DFT results

Task: estimate the PET-MAD-S 1.6 (machine-learned potential) result for rhombohedral Al2PAs [No. 160].
Answer: isotropic shear modulus μ (Hill approximation) 43.39 GPa, E_Hill 108.7 GPa, elastic stiffness c11 139.5 GPa, elastic stiffness c12 44.29 GPa, elastic stiffness c13 35.16 GPa and elastic stiffness c33 149.5 GPa

Q: What does Tersoff (force field) give for hexagonal-diamond germanium [No. 194] (initially hexagonal diamond)?
A: The isotropic shear modulus μ (Hill approximation) is 58.09 GPa, the E_Hill is 138.8 GPa, the elastic stiffness c11 is 156.7 GPa, the elastic stiffness c12 is 39.44 GPa, the elastic stiffness c13 is 31.28 GPa and the elastic stiffness c33 is 164.9 GPa.
When Ge (Fd-3m) is measured, the shear modulus is 54.5 GPa (isotropic aggregate from single-crystal data). When Ge (cubic, Fd-3m) is measured, the Young's modulus is 130.3 GPa (298 K).

Q: What does PET-OMAD-S (machine-learned potential) give for tetragonal YIn2AlN4 [No. 139]?
A: The isotropic shear modulus μ (Hill approximation) is 112.7 GPa, the E_Hill is 278.5 GPa, the elastic stiffness c11 is 280.7 GPa, the elastic stiffness c12 is 92.59 GPa, the elastic stiffness c13 is 121.8 GPa and the elastic stiffness c33 is 370.3 GPa.

Q: What does MACE-MPA-0 (machine-learned potential) give for rhombohedral ZrSi5N8 [No. 166]?
A: The isotropic shear modulus μ (Hill approximation) is 180.0 GPa, the E_Hill is 435.7 GPa, the elastic stiffness c11 is 524.4 GPa, the elastic stiffness c12 is 141.5 GPa, the elastic stiffness c13 is 112.0 GPa and the elastic stiffness c33 is 480.3 GPa.

Task: estimate the GFN1-xTB (tight binding) result for tetragonal Ge3Si [No. 115].
Answer: isotropic shear modulus μ (Hill approximation) 35.83 GPa, E_Hill 92.29 GPa, elastic stiffness c11 124.9 GPa, elastic stiffness c12 38.57 GPa, elastic stiffness c13 54.47 GPa and elastic stiffness c33 107.6 GPa

Task: estimate the DFT (PBE) result for monoclinic K2MgFeF6 [No. 12].
Answer: isotropic shear modulus μ (Hill approximation) 26.71 GPa, E_Hill 68.63 GPa, largest local magnetic moment (spin contribution) 3.395 Bohr magnetons, Poisson's ratio (Voigt–Reuss–Hill average) 0.285, polycrystalline P-wave velocity 5.267 km s⁻¹ and S-wave velocity of the polycrystalline material 2.890 km s⁻¹

Q: What does PET-MAD-S 1.6 (machine-learned potential) give for Au2Bi [Fd-3m]?
A: The isotropic shear modulus μ (Hill approximation) is 18.23 GPa, the E_Hill is 51.94 GPa, the elastic stiffness c11 is 133.4 GPa, the elastic stiffness c12 is 104.9 GPa, the elastic stiffness c44 is 21.49 GPa and the Poisson's ratio (Voigt–Reuss–Hill average) is 0.424.

Task: estimate the PET-OMAD-S (machine-learned potential) result for Ag4HfS4 [I-42m].
Answer: isotropic shear modulus μ (Hill approximation) 17.05 GPa, E_Hill 46.38 GPa, elastic stiffness c11 94.07 GPa, elastic stiffness c12 45.81 GPa, elastic stiffness c13 42.96 GPa and elastic stiffness c33 60.66 GPa

Task: estimate the PET-OMat-S (machine-learned potential) result for monoclinic WMoSi4 [No. 3].
Answer: isotropic shear modulus μ (Hill approximation) 130.9 GPa and E_Hill 323.9 GPa

Q: What does DFT (LDA) give for trigonal In3P2As [No. 156]?
A: The isotropic shear modulus μ (Hill approximation) is 31.93 GPa, the E_Hill is 82.70 GPa, the elastic stiffness c11 is 116.9 GPa, the elastic stiffness c12 is 46.01 GPa and the elastic stiffness c13 is 38.72 GPa.

Q: What does PET-OMat-S (machine-learned potential) give for AgNiAsCl [R3m]?
A: The isotropic shear modulus μ (Hill approximation) is 13.12 GPa, the E_Hill is 36.72 GPa, the elastic stiffness c11 is 71.41 GPa, the elastic stiffness c12 is 45.51 GPa, the elastic stiffness c13 is 54.37 GPa and the elastic stiffness c33 is 121.9 GPa.

Q: What does MACE-MPA-0 (machine-learned potential) give for body-centered cubic elemental tantalum?
A: The isotropic shear modulus μ (Hill approximation) is 34.27 GPa, the E_Hill is 97.32 GPa, the elastic stiffness c11 is 240.5 GPa, the elastic stiffness c12 is 183.9 GPa and the elastic stiffness c44 is 38.95 GPa.
When it is measured, the shear modulus is 70 GPa, the Young's modulus is 185.7 GPa (isotropic), the C11 is 267 GPa (single crystal, 300 K), the C12 is 157 GPa (cubic, single crystal, 298 K, adiabatic) and the C44 is 82.5 GPa (single crystal).